{"compound": "monoclinic Cs3Sr2UO6", "space_group": "C2/m", "method": "hybrid DFT (HSE06)", "calculated minimum vertical gap between the valence and conduction bands [eV]": 2.94}
{"compound": "orthorhombic Pb6LaO7Br", "space_group": "Cmcm", "method": "hybrid DFT (HSE06)", "calculated minimum vertical gap between the valence and conduction bands [eV]": 2.96, "calculated band gap with SOC [eV]": 2.57, "calculated SOC-corrected minimum direct gap [eV]": 2.83}
{"compound": "calcite LuBO3", "space_group": "R-3c", "method": "hybrid DFT (HSE06)", "calculated minimum vertical gap between the valence and conduction bands [eV]": 7.34, "calculated band gap with SOC [eV]": 6.93}
{"compound": "monoclinic Rb2Zn2SnTe4", "space_group": "C2/m", "method": "hybrid DFT (HSE06)", "calculated minimum vertical gap between the valence and conduction bands [eV]": 1.38, "calculated band gap with SOC [eV]": 0.96, "calculated SOC-corrected minimum direct gap [eV]": 1.34}
{"compound": "monoclinic CsRbMgBr4", "space_group": "P2_1/m", "method": "hybrid DFT (HSE06)", "calculated minimum vertical gap between the valence and conduction bands [eV]": 5.35, "calculated band gap with SOC [eV]": 5.28}
{"compound": "monoclinic MnInBrCl2", "space_group": "P2_1/m", "method": "hybrid DFT (HSE06)", "calculated minimum vertical gap between the valence and conduction bands [eV]": 3.76}
{"compound": "tetragonal Cs4TeSe", "space_group": "P4/mmm", "method": "hybrid DFT (HSE06)", "calculated minimum vertical gap between the valence and conduction bands [eV]": 2.63, "calculated band gap with SOC [eV]": 2.49, "calculated SOC-corrected minimum direct gap [eV]": 2.49}
{"compound": "orthorhombic KCaInSe3", "space_group": "Cmcm", "method": "r2SCAN+rVV10", "calculated minimum vertical gap between the valence and conduction bands [eV]": 1.76}
{"compound": "orthorhombic RbY2AgTe4", "space_group": "Cmcm", "method": "r2SCAN+rVV10", "calculated minimum vertical gap between the valence and conduction bands [eV]": 1.33, "calculated band gap with SOC [eV]": 0.87}
{"compound": "monoclinic K2Na2P2S6", "space_group": "C2/m", "method": "hybrid DFT (HSE06)", "calculated minimum vertical gap between the valence and conduction bands [eV]": 4.36, "calculated band gap with SOC [eV]": 4.11}
{"compound": "Ag2O(SO4)", "space_group": "C2/m", "method": "hybrid DFT (HSE06)", "calculated minimum vertical gap between the valence and conduction bands [eV]": 0.63, "calculated band gap with SOC [eV]": 0.58, "calculated SOC-corrected minimum direct gap [eV]": 0.65}
{"compound": "monoclinic ErCuW2O8", "space_group": "P2/c", "method": "DFT (r2SCAN)", "remark": "4f levels left out", "calculated minimum vertical gap between the valence and conduction bands [eV]": 1.26, "calculated band gap with SOC [eV]": 1.07, "calculated SOC-corrected minimum direct gap [eV]": 1.21}
{"compound": "Cu2MgSnTe4", "space_group": "I-4", "method": "hybrid DFT (HSE06)", "calculated minimum vertical gap between the valence and conduction bands [eV]": 0.80, "calculated band gap with SOC [eV]": 0.50, "calculated SOC-corrected minimum direct gap [eV]": 0.56}
{"compound": "Na2ThAs2", "space_group": "P-3m1", "method": "hybrid DFT (HSE06)", "calculated minimum vertical gap between the valence and conduction bands [eV]": 2.09, "calculated band gap with SOC [eV]": 1.67, "calculated SOC-corrected minimum direct gap [eV]": 2.02}
{"compound": "monoclinic C15H21BrO", "space_group": "P2_1", "method": "hybrid DFT (HSE06)", "calculated minimum vertical gap between the valence and conduction bands [eV]": 5.52, "calculated band gap with SOC [eV]": 5.49}
{"compound": "monoclinic Li3UNp2S6", "space_group": "C2/m", "method": "hybrid DFT (HSE06)", "calculated minimum vertical gap between the valence and conduction bands [eV]": 0.77}